DFT results

r²SCAN run on interstitial F at the coincidence interface of tetragonal WSi2(110) with N-terminated TiN(111), areal solute density 1/0.71 nm⁻², commensurate 4:9 surface cells, θ = 0.2°, ε(TiN) = 1.2%, 0.4% (remark: not checked against measurements; an idealized interface, with no sites tried inside the TiN) finished: free surface segregation energy, bulk WSi2 interstitial site → WSi2 fracture surface (negative when surface-bound) = -7.79 eV